Calculated properties

[PBE0-D3(BJ)/SMD//B3LYP-D4] NH3-mediated hydrolytic cleavage of the Si–Si bond of the silicon model cluster SiH2F-SiH3 in water, associative attack at 1 molar etchant, with 3 more water molecules included explicitly (remark: this method missed its lab check): Gibbs energy of the reactant complex relative to the separated reactants (25 °C) = 26.8 kJ/mol, Gibbs energy of the first transition state relative to the separated reactants (Si-O forms and 2 H transfers, 25 °C) = 32.6 kJ/mol, Gibbs energy of the first intermediate relative to the separated reactants (adduct, 25 °C) = 13.3 kJ/mol, Gibbs energy of the second transition state relative to the separated reactants (Si-Si breaks, 25 °C) = 40.4 kJ/mol, Gibbs energy of the second intermediate relative to the separated reactants (with the bond broken and a new group on the center, 25 °C) = 27.9 kJ/mol, Gibbs energy of the product complex relative to the separated reactants (25 °C) = -83.6 kJ/mol
[ωB97M-V/C-PCM//B3LYP-D4] HF-mediated oxidation of the Si-Si linkage of cluster SiH(OH)2-SiH3 (silicon model) by peracetic acid in H2O, +3 explicit H2O, [preassociated etchant] = 1 M, stepwise oxidation (remark: this method missed its lab check): Gibbs energy of the reactant complex relative to the separated reactants (25 °C) = 18.3 kJ/mol, Gibbs energy of the first intermediate relative to the separated reactants (adduct, 25 °C) = 68.8 kJ/mol, Gibbs energy of the second intermediate relative to the separated reactants (adduct, 25 °C) = 34.6 kJ/mol, Gibbs energy of the third transition state relative to the separated reactants (2 Si-O bonds form, Si-Si breaks and O-O breaks, 25 °C) = 67.0 kJ/mol, Gibbs energy of the product complex relative to the separated reactants (25 °C) = -538.9 kJ/mol
[ωB97M-V/C-PCM//B3LYP-D4] aqueous oxidation of the Si-H bond of SiF3-H by peracetic acid with HF, +3 explicit H2O, [preassociated etchant] = 1 M, stepwise oxidation (remark: this method missed its lab check): Gibbs energy of the reactant complex relative to the separated reactants (25 °C) = 23.6 kJ/mol, Gibbs energy of the first transition state relative to the separated reactants (Si-O forms and 3 H transfers, 25 °C) = 33.1 kJ/mol, Gibbs energy of the first intermediate relative to the separated reactants (adduct, 25 °C) = 39.0 kJ/mol, Gibbs energy of the second transition state relative to the separated reactants (Si-F forms and H transfer, 25 °C) = 61.6 kJ/mol, Gibbs energy of the second intermediate relative to the separated reactants (adduct, 25 °C) = 56.5 kJ/mol, Gibbs energy of the third transition state relative to the separated reactants (H-O forms, Si-H breaks and O-O breaks, 25 °C) = 86.8 kJ/mol
[LC-ωPBE-D3(BJ)/SMD//B3LYP-D4] aqueous cleavage of the Al-N bond of Al(NH2)2(NH3)-NHAl(NH2)2(NH3) (a cluster model of AlN) by H2O2 (keeping its O-O bond), 3 added explicit waters, c(etchant) = 1 mol/L, via initial addition of the new group to the metal (remark: this method missed its lab check; includes the metal's uptake of water; the metal may hold too few waters; forms with a further bridge, which can be much lower, were left out): Gibbs energy of the reactant complex relative to the separated reactants (25 °C) = -227.1 kJ/mol, Gibbs energy of the first transition state relative to the separated reactants (Al-O forms, 25 °C) = -189.0 kJ/mol, Gibbs energy of the intermediate relative to the separated reactants (with the bond whole and a new group other than water on the metal, 25 °C) = -238.1 kJ/mol, Gibbs energy of the second transition state relative to the separated reactants (Al-N breaks, 25 °C) = -191.0 kJ/mol, Gibbs energy of the product complex relative to the separated reactants (25 °C) = -236.7 kJ/mol
[LC-ωPBE-D3(BJ)/SMD//B3LYP-D4] wet-etch step in which HF in water breaks the Si-O bond of the SiO2 cluster model SiF3-OSiH3, associative attack at 1 molar etchant, with 2 more water molecules included explicitly (remark: this method missed its lab check): Gibbs energy of the reactant complex relative to the separated reactants (25 °C) = 26.7 kJ/mol, Gibbs energy of the first transition state relative to the separated reactants (Si-F forms and H transfer, 25 °C) = 32.6 kJ/mol, Gibbs energy of the first intermediate relative to the separated reactants (adduct, 25 °C) = 14.9 kJ/mol, Gibbs energy of the second transition state relative to the separated reactants (Si-O forms and H transfer, 25 °C) = 49.5 kJ/mol, Gibbs energy of the second intermediate relative to the separated reactants (adduct, 25 °C) = 9.2 kJ/mol, Gibbs energy of the third transition state relative to the separated reactants (Si-O breaks, 25 °C) = 39.3 kJ/mol
[ωB97M-V/C-PCM//B3LYP-D4] the aqueous cleavage of the B-O bond of B(OH)2-OSi(OH)3 (a cluster model of borosilicate glass) by F⁻, 4 further explicit waters, etchant at 1 mol/L, associative path (remark: this method missed its lab check): Gibbs energy of the reactant complex relative to the separated reactants (25 °C) = 0.4 kJ/mol, Gibbs energy of the first transition state relative to the separated reactants (B-F forms, 25 °C) = 17.3 kJ/mol, Gibbs energy of the intermediate relative to the separated reactants (adduct, 25 °C) = -16.3 kJ/mol, Gibbs energy of the second transition state relative to the separated reactants (B-O breaks, 25 °C) = 45.7 kJ/mol, Gibbs energy of the product complex relative to the separated reactants (25 °C) = -6.6 kJ/mol
[PBE0-D3(BJ)/SMD//B3LYP-D4] aqueous-phase scission of the Si-O linkage by H3PO4 with H3O⁺ in the Si(OSiH3)(CH3)2-OSiH3 cluster representing a low-κ organosilicate dielectric, explicit solvation by 3 extra waters, 1 molar etchant in preassociated form, associative channel (remark: this method missed its lab check): Gibbs energy of the reactant complex relative to the separated reactants (25 °C) = 21.9 kJ/mol, Gibbs energy of the first transition state relative to the separated reactants (Si-O forms and H transfer, 25 °C) = 85.3 kJ/mol, Gibbs energy of the intermediate relative to the separated reactants (adduct, 25 °C) = 75.9 kJ/mol, Gibbs energy of the second transition state relative to the separated reactants (Si-O breaks and H transfer, 25 °C) = 77.1 kJ/mol, Gibbs energy of the product complex relative to the separated reactants (25 °C) = 26.3 kJ/mol
[PBE0-D3(BJ)/SMD//B3LYP-D4] Si–C cleavage reaction of Si(OH)3-CH2Si(OH)3 (a cluster modeling SiC or SiCO) with HF in water, associative attack at 1 molar etchant, with 3 more water molecules included explicitly (remark: this method missed its lab check): Gibbs energy of the reactant complex relative to the separated reactants (25 °C) = 14.0 kJ/mol, Gibbs energy of the first transition state relative to the separated reactants (Si-F forms and H transfer, 25 °C) = 70.9 kJ/mol, Gibbs energy of the intermediate relative to the separated reactants (adduct, 25 °C) = 56.4 kJ/mol, Gibbs energy of the second transition state relative to the separated reactants (Si-C breaks and 3 H transfers, 25 °C) = 141.7 kJ/mol, Gibbs energy of the product complex relative to the separated reactants (25 °C) = -84.6 kJ/mol
[r²SCAN-D4/SMD//B3LYP-D4] the aqueous cleavage of the Si-O bond of Si(CH3)2(OH)-OH (a cluster model of a low-k organosilicate) by water, 3 further explicit waters, in pure water, associative path (remark: this method missed its lab check): Gibbs energy of the reactant complex relative to the separated reactants (25 °C) = 7.0 kJ/mol, Gibbs energy of the first transition state relative to the separated reactants (Si-O forms and 3 H transfers, 25 °C) = 114.6 kJ/mol, Gibbs energy of the first intermediate relative to the separated reactants (adduct, 25 °C) = 112.2 kJ/mol, Gibbs energy of the second intermediate relative to the separated reactants (adduct, 25 °C) = 122.7 kJ/mol, Gibbs energy of the third intermediate relative to the separated reactants (adduct, 25 °C) = 113.3 kJ/mol, Gibbs energy of the fourth transition state relative to the separated reactants (Si-O breaks and 3 H transfers, 25 °C) = 113.9 kJ/mol
[ωB97M-V/SMD//B3LYP-D4] hydrolysis of the Ge–O bond of Ge(OH)3-OH in aqueous solution, 3 additional explicit water molecules, pure water, associative mechanism (remark: this method missed its lab check): Gibbs energy of the reactant complex relative to the separated reactants (25 °C) = 13.8 kJ/mol, Gibbs energy of the first transition state relative to the separated reactants (Ge-O forms, 25 °C) = 32.8 kJ/mol, Gibbs energy of the first intermediate relative to the separated reactants (adduct, 25 °C) = 30.8 kJ/mol, Gibbs energy of the second intermediate relative to the separated reactants (adduct, 25 °C) = 61.6 kJ/mol, Gibbs energy of the third intermediate relative to the separated reactants (adduct, 25 °C) = 32.1 kJ/mol, Gibbs energy of the product complex relative to the separated reactants (25 °C) = 12.3 kJ/mol
[DLPNO-CCSD(T)/CBS//B3LYP-D4 plus ωB97M-V/SMD solvation] the aqueous oxidation of the Si-H bond of SiH3-H by H2O2 with F⁻, 3 further explicit waters, etchant at 1 mol/L, its parts already together, multistep oxidation (remark: this method missed its lab check): Gibbs energy of the reactant complex relative to the separated reactants (25 °C) = 19.7 kJ/mol, Gibbs energy of the first transition state relative to the separated reactants (Si-O forms and 2 H transfers, 25 °C) = 80.6 kJ/mol, Gibbs energy of the intermediate relative to the separated reactants (adduct, 25 °C) = 78.0 kJ/mol, Gibbs energy of the second transition state relative to the separated reactants (H-O forms, Si-H breaks, O-O breaks and H transfer, 25 °C) = 117.8 kJ/mol, Gibbs energy of the product complex relative to the separated reactants (25 °C) = -414.9 kJ/mol
[PBE0-D3(BJ)/SMD//B3LYP-D4] the aqueous cleavage of the Si-Si bond of Si(OH)3-SiF3 (a cluster model of silicon) by OH⁻, 3 further explicit waters, etchant at 1 mol/L, associative path (remark: this method missed its lab check): Gibbs energy of the reactant complex relative to the separated reactants (25 °C) = -36.7 kJ/mol, Gibbs energy of the first transition state relative to the separated reactants (Si-O forms and 2 H transfers, 25 °C) = 22.0 kJ/mol, Gibbs energy of the first intermediate relative to the separated reactants (adduct, 25 °C) = -25.4 kJ/mol, Gibbs energy of the second transition state relative to the separated reactants (Si-Si breaks, 25 °C) = -9.1 kJ/mol, Gibbs energy of the second intermediate relative to the separated reactants (with the bond broken and a new group on the center, 25 °C) = -59.3 kJ/mol, Gibbs energy of the third intermediate relative to the separated reactants (with the bond broken and a new group on the center, 25 °C) = -1.3 kJ/mol
[ωB97M-V/C-PCM//B3LYP-D4] aqueous cleavage of the Si-O bond of Si(CH3)2-O in the ring Si(CH3)2O(SiH2O) (a cluster model of a low-k organosilicate) by HF with H3O⁺, explicit solvation by 3 extra waters, 1 molar etchant in preassociated form, associative channel (remark: this method missed its lab check): Gibbs energy of the reactant complex relative to the separated reactants (25 °C) = 30.3 kJ/mol, Gibbs energy of the first transition state relative to the separated reactants (Si-F forms and H transfer, 25 °C) = 42.8 kJ/mol, Gibbs energy of the first intermediate relative to the separated reactants (adduct, 25 °C) = 56.5 kJ/mol, Gibbs energy of the second intermediate relative to the separated reactants (adduct, 25 °C) = 27.5 kJ/mol, Gibbs energy of the third transition state relative to the separated reactants (Si-O breaks, 25 °C) = 35.5 kJ/mol, Gibbs energy of the product complex relative to the separated reactants (25 °C) = -103.5 kJ/mol
[ωB97M-V/C-PCM//B3LYP-D4] aqueous silicon oxynitride etch step in which water breaks the Si-O bond of the model cluster Si(NH2)(OH)2-OSiH3 with the help of NH3, associative attack at 1 molar etchant, with 3 more water molecules included explicitly (remark: this method missed its lab check): Gibbs energy of the reactant complex relative to the separated reactants (25 °C) = 26.7 kJ/mol, Gibbs energy of the first transition state relative to the separated reactants (Si-O forms and H transfer, 25 °C) = 56.3 kJ/mol, Gibbs energy of the intermediate relative to the separated reactants (adduct, 25 °C) = 26.5 kJ/mol, Gibbs energy of the second transition state relative to the separated reactants (Si-O breaks, 25 °C) = 72.4 kJ/mol, Gibbs energy of the product complex relative to the separated reactants (25 °C) = 31.1 kJ/mol
[ωB97M-V/C-PCM//B3LYP-D4] aqueous cleavage of the Si-O bond of Si(OH)2-O in the ring Si(OH)2O(SiH2O)4 (a cluster model of SiO2) by F⁻ with NH4⁺, explicit solvation by 3 extra waters, 1 molar etchant in preassociated form, associative channel (remark: this method missed its lab check): Gibbs energy of the reactant complex relative to the separated reactants (25 °C) = 4.3 kJ/mol, Gibbs energy of the first transition state relative to the separated reactants (Si-F forms, 25 °C) = 34.5 kJ/mol, Gibbs energy of the intermediate relative to the separated reactants (adduct, 25 °C) = 13.0 kJ/mol, Gibbs energy of the second transition state relative to the separated reactants (Si-O breaks, 25 °C) = 55.8 kJ/mol, Gibbs energy of the product complex relative to the separated reactants (25 °C) = 25.2 kJ/mol
[r²SCAN-D4/SMD//B3LYP-D4] wet-etch step in which aqueous OH⁻ breaks the Zr-O bond of the ZrO2 cluster model Zr(OH)3-OZr(OH)3, 4 extra explicit H2O, [etchant] = 1 M, hydrolysis pathway (remark: this method missed its lab check; includes the metal's uptake of water; the metal may hold too few waters; forms with a further bridge, which can be much lower, were left out): Gibbs energy of the reactant complex relative to the separated reactants (25 °C) = -112.6 kJ/mol, Gibbs energy of the transition state relative to the separated reactants (Zr-O breaks, 25 °C) = -73.5 kJ/mol, Gibbs energy of the product complex relative to the separated reactants (25 °C) = -102.7 kJ/mol